DFT-PBEsol predicts that a 2D form of molybdenum(IV) selenide (in-plane strain: +2%, biaxial) has a frequency of the lowest Γ-point optical mode (negative values denote imaginary frequencies) of 165.7 cm^-1. DFT-PBE predicts that tetragonal ordered BaZr0.5Ti0.5O3 (P4mm) (in the Pb2ZrTiO6 lattice) has a frequency of the lowest Γ-point optical mode (negative values denote imaginary frequencies) of 82.63 cm^-1, an average high-frequency dielectric constant of 5.095, a directionally averaged long-wavelength refractive index of 2.257 and a birefringence n∥ − n⊥ relative to the optic axis of -0.124.